Computed values

| crystal | system | functional | remark | Fermi contact hyperfine constant for ¹⁹F [MHz] | anisotropic ¹⁹F hyperfine constant b (A∥ = a + 2b) [MHz] |
|---|---|---|---|---|---|
| quartz-type germanium dioxide | Hᵢ-F_O associate, charge +1, spin 1/2, about C1 symmetry, nucleus: F with 1 Ge at 1.72 Å, part of the defect, 3.08 Å from the atom with the most spin | PBEsol on HSE06 geometries | this charge is never the stable one; in a test radical the isotropic part was over 25% off the all-electron value | 12.2 | 1.29 |